Computed values

| Formula | Case | Method | Remark | ¹⁷O QCC (C_Q) [MHz] | Electric field gradient asymmetry parameter |
|---|---|---|---|---|---|
| amorphous InGaZnO4 (cooled at 3 K/ps) | O atom (bonded to 1 In, 1 Ga and 2 Zn; 3.94 Å from the defect) at an O vacancy (charge 0; the missing O was bonded to 3 Ga; nearest metals Ga at 1.7 Å, Ga at 1.9 Å, Ga at 2.4 Å, Ga at 2.8 Å and Zn at 3.3 Å) | DFT-r2SCAN | such values missed their lab check; a learned potential made the glass | -2.86 | 0.74 |